Simulation summary

Q: What does r2SCAN give for Sr2CuInO3S [P4/nmm] (remark: has imaginary modes)?
A: The high-frequency dielectric constant is 4.93, the refraction index is 2.22, the optical birefringence is 0.108, the optical reflectivity at photon energies below E$_g$ is 0.144, the electronic polarizability is 17.6 Å³ per formula unit and the max. polar LO freq. is 686 cm⁻¹.

Task: estimate the HSE06 result for La$_2$O$_8$Ti$_2$Zn [P-4m2, No. 115].
Answer: high-frequency dielectric constant 4.40, refraction index 2.10, optical birefringence 0.022, optical reflectivity at photon energies below E$_g$ 0.126 and electronic polarizability 21.9 Å³ per formula unit

Task: estimate the HSE06 result for F$_9$FeGa$_2$ [P-3m1, No. 164].
Answer: high-frequency dielectric constant 2.12, refraction index 1.46, optical birefringence 0.002, optical reflectivity at photon energies below E$_g$ 0.035 and electronic polarizability 10.7 Å³ per formula unit

Q: What does r2SCAN and r2SCAN+rVV10 give for GeInLaS$_4$ [P2$_1$, No. 4]?
A: The high-frequency dielectric constant is 6.47, the ionic part of the relative permittivity is 10.5, the refraction index is 2.54, the optical birefringence is 0.193, the optical reflectivity at photon energies below E$_g$ is 0.190 and the electronic polarizability is 28.0 Å³ per formula unit.

Q: What does HSE06 give for Ba$_4$SSe$_3$ [Pmmm, No. 47]?
A: The high-frequency dielectric constant is 4.59, the refraction index is 2.14, the optical birefringence is 0.001, the optical reflectivity at photon energies below E$_g$ is 0.132 and the electronic polarizability is 36.6 Å³ per formula unit.

Task: estimate the r2SCAN result for AlBO$_4$Sr [Pccn, No. 56].
Answer: high-frequency dielectric constant 2.68, ionic part of the relative permittivity 5.17, refraction index 1.64, optical birefringence 0.028, optical reflectivity at photon energies below E$_g$ 0.058 and electronic polarizability 7.87 Å³ per formula unit

Task: estimate the r2SCAN result for As$_2$MoO$_9$Rb$_2$ [P-1, No. 2].
Answer: high-frequency dielectric constant 2.89, ionic part of the relative permittivity 5.95, refraction index 1.70, optical birefringence 0.147, optical reflectivity at photon energies below E$_g$ 0.067 and electronic polarizability 22.0 Å³ per formula unit

Q: What does HSE06 give for CuMoO$_4$-III?
A: The high-frequency dielectric constant is 5.26, the refraction index is 2.29, the optical birefringence is 0.283, the optical reflectivity at photon energies below E$_g$ is 0.154 and the electronic polarizability is 9.35 Å³ per formula unit.

Q: What does HSE06 give for K3HoV2O8 [P-3m1]?
A: The high-frequency dielectric constant is 3.04, the refraction index is 1.74, the optical birefringence is 0.001, the optical reflectivity at photon energies below E$_g$ is 0.073 and the electronic polarizability is 21.9 Å³ per formula unit.

Task: estimate the r2SCAN result for CaO$_{24}$Sr$_7$Ti$_8$ [Pm-3m, No. 221] (remark: has imaginary modes).
Answer: high-frequency dielectric constant 5.63, refraction index 2.37, optical birefringence 0.000, optical reflectivity at photon energies below E$_g$ 0.166, electronic polarizability 68.8 Å³ per formula unit and max. polar LO freq. 787 cm⁻¹

Task: estimate the HSE06 result for zinc-blende OZn.
Answer: high-frequency dielectric constant 3.79, refraction index 1.95, optical birefringence 0.000, optical reflectivity at photon energies below E$_g$ 0.103 and electronic polarizability 2.71 Å³ per formula unit
As measured, OZn (P63mc) has a refractive index of 2.029 (at 589 nm). As measured, OZn (wurtzite, P63mc) has an electronic permittivity of 3.75. As measured, OZn (zincite, P63mc) has a size of the birefringence of 0.016 (at 589 nm, natural crystal, 99.63% OZn).

Task: estimate the r2SCAN and r2SCAN+rVV10 result for BeCdTe$_2$ [Pmc2$_1$, No. 26].
Answer: high-frequency dielectric constant 7.23, ionic part of the relative permittivity 2.39, refraction index 2.69, optical birefringence 0.071, optical reflectivity at photon energies below E$_g$ 0.210 and electronic polarizability 18.0 Å³ per formula unit

Q: What does HSE06 give for VN [I41md]?
A: The high-frequency dielectric constant is 31.0, the refraction index is 5.56, the optical birefringence is 0.200, the optical reflectivity at photon energies below E$_g$ is 0.483 and the electronic polarizability is 3.68 Å³ per formula unit.

Q: What does HSE06 give for C$_{10}$H$_8$MnO$_6$ [C2/c, No. 15]?
A: The high-frequency dielectric constant is 2.78, the refraction index is 1.67, the optical birefringence is 0.274, the optical reflectivity at photon energies below E$_g$ is 0.063 and the electronic polarizability is 22.4 Å³ per formula unit.

Task: estimate the r2SCAN and r2SCAN+rVV10 result for SbSiSe3 [R-3].
Answer: high-frequency dielectric constant 11.1, ionic part of the relative permittivity 19.0, refraction index 3.33, optical birefringence 0.885, optical reflectivity at photon energies below E$_g$ 0.290 and electronic polarizability 24.3 Å³ per formula unit

Q: What does HSE06 give for 1T-PtS2 [P-3m1]?
A: The high-frequency dielectric constant is 12.9, the refraction index is 3.59, the optical birefringence is 1.139, the optical reflectivity at photon energies below E$_g$ is 0.319 and the electronic polarizability is 10.7 Å³ per formula unit.

Q: What does HSE06 give for TlCdCl3 [Pnma]?
A: The high-frequency dielectric constant is 3.81, the refraction index is 1.95, the optical birefringence is 0.017, the optical reflectivity at photon energies below E$_g$ is 0.104 and the electronic polarizability is 14.9 Å³ per formula unit.

Q: What does HSE06 give for beta-CO$_3$Rb$_2$?
A: The high-frequency dielectric constant is 2.25, the refraction index is 1.50, the optical birefringence is 0.098, the optical reflectivity at photon energies below E$_g$ is 0.040 and the electronic polarizability is 7.81 Å³ per formula unit.

Q: What does HSE06 give for BaCoF$_4$ [Cc, No. 9]?
A: The high-frequency dielectric constant is 2.36, the refraction index is 1.54, the optical birefringence is 0.036, the optical reflectivity at photon energies below E$_g$ is 0.045 and the electronic polarizability is 6.68 Å³ per formula unit.

Q: What does HSE06 give for KO$_2$Sb [C2/c, No. 15]?
A: The high-frequency dielectric constant is 3.41, the refraction index is 1.85, the optical birefringence is 0.247, the optical reflectivity at photon energies below E$_g$ is 0.089 and the electronic polarizability is 8.02 Å³ per formula unit.

Q: What does r2SCAN+U and HSE06 give for MnO$_6$SbSr$_2$ [I4/m, No. 87]?
A: The high-frequency dielectric constant is 4.28, the ionic part of the relative permittivity is 12.7, the refraction index is 2.07, the optical birefringence is 0.075, the optical reflectivity at photon energies below E$_g$ is 0.121 and the electronic polarizability is 15.6 Å³ per formula unit.

Task: estimate the HSE06 result for Cl$_2$MgO$_8$ [P2$_1$/c, No. 14].
Answer: high-frequency dielectric constant 2.27, refraction index 1.51, optical birefringence 0.006, optical reflectivity at photon energies below E$_g$ 0.041 and electronic polarizability 10.0 Å³ per formula unit

Q: What does r2SCAN and r2SCAN+rVV10 give for AgIn5Se4S4 [P-42m]?
A: The high-frequency dielectric constant is 6.58, the ionic part of the relative permittivity is 3.89, the refraction index is 2.56, the optical birefringence is 0.019, the optical reflectivity at photon energies below E$_g$ is 0.193 and the electronic polarizability is 58.1 Å³ per formula unit.

Task: estimate the HSE06 result for Ruddlesden–Popper antiperovskite Br$_3$Li$_7$O$_2$.
Answer: high-frequency dielectric constant 3.26, refraction index 1.81, optical birefringence 0.001, optical reflectivity at photon energies below E$_g$ 0.082 and electronic polarizability 17.1 Å³ per formula unit